At the r²SCAN level, an O vacancy next to 2 substitutional Al on 2 Hf sites near the amorphous SiO2/monoclinic HfO2(001) interface (0.2 Å from interface 1, on the monoclinic HfO2 side) (remark: one site in one model; includes a wider rearrangement of the stack; the same calculation in HSE06 missed its lab check) shows a transition level above valence band of monoclinic HfO2 (-1/-2) of 3.62 eV.